Simulation summary

With Boltzmann equation in r²SCAN+rVV10, with Fr's mass set to 132.9, we obtain for orthorhombic FrPbI₃ [Cmcm] (temperature: 200, mass of: Fr, mass: 132.9) a share of the lattice thermal conductivity that is tunnelling between modes at 200 K by the Boltzmann equation in r2SCAN, with one element's mass changed of 15 %, a share of the heat-carrying phonons' scattering that is by four-phonon collisions at 200 K by the Boltzmann equation in r2SCAN, with one element's mass changed of 12 %, a free path beyond which half of the heat is carried at 200 K by the Boltzmann equation in r2SCAN, with one element's mass changed of 6.5 nm, a lattice thermal conductivity along a at 200 K by the Boltzmann equation in r2SCAN, with one element's mass changed of 0.74 W/(m K), a lattice thermal conductivity along b at 200 K by the Boltzmann equation in r2SCAN, with one element's mass changed of 0.44 W/(m K) and a lattice thermal conductivity along c at 200 K by the Boltzmann equation in r2SCAN, with one element's mass changed of 0.94 W/(m K).